DFT results

[Boltzmann equation in r2SCAN+rVV10, with Be's mass set to 130] BeGa2GeP4 [I-42m], temperature: 300, mass of: Be, mass: 130.0: relative coherence contribution to the lattice thermal conductivity at 300 K (BTE, r2SCAN, one element's mass changed) = 0.21 %, relative weight of four-phonon processes in the scattering of heat-conducting phonons at 300 K after changing the mass of one atomic species (r2SCAN Boltzmann transport) = 7.3 %, phonon MFP at 50% κL accumulation at 300 K from the r2SCAN BTE with the atomic mass of one element modified = 354.9 nm, r2SCAN phonon thermal conductivity in the a direction at 300 K from Boltzmann transport theory with one element's mass artificially altered = 40.60 W/(m K), b-direction κph at 300 K from the Peierls–Boltzmann equation at the r²SCAN level, with one element assigned a different atomic mass = 40.60 W/(m K), lattice thermal conductivity along the c axis at 300 K (BTE, r2SCAN, one element's mass modified) = 39.44 W/(m K)
[a learned potential, quasi-harmonic to first order, on a structure that the potential relaxed and DFT didn't] Ca4Ga6O13 [I-43m, No. 217]: thermal expansion coefficient along the c axis at 300 K from a machine-learned potential = -0.7 ppm/°C
[r2SCAN+rVV10] Ni2Zr3S6 [R3]: elastic shear modulus = 51 GPa, elastic modulus (E) = 130 GPa
[r2SCAN+U] Fe2O5Ta [P-1, No. 2]: lowest zone-center optical phonon frequency = 52 1/cm
[HSE06] Pb2GeTeSe2 [P3m1]: calculated Eg (direct) = 0.89 eV
[r²SCAN] (10-1)-oriented B2LaN3 surface [P21, No. 4]: surface energy σ = 0.96 J/m2
[r2SCANh] Ca2SnC6O6N6 [R-3] (remark: without LO-TO splitting): maximum zone-center phonon frequency (no LO-TO splitting) = 1578 1/cm
[HSE06+D3] F6O18S8SnTe2 [P-1, No. 2]: calculated band gap = 2.17 eV
[r²SCAN] (102)-oriented S3Sc2 surface [Fddd, No. 70]: surface energy σ = 0.68 J/m2
[r²SCAN] RbAg3Au2 [Cmcm]: net magnetization = 0.00 μB per atom
[r2SCAN, at 300 K with vibrations] LiNi3 [Pm-3m]: phonon-corrected volume V at 300 K from the r2SCAN meta-GGA = 10.69 A^3/atom
[HSE06] NbO4Sc [Pnc2, No. 30]: volume = 11.6 A^3/atom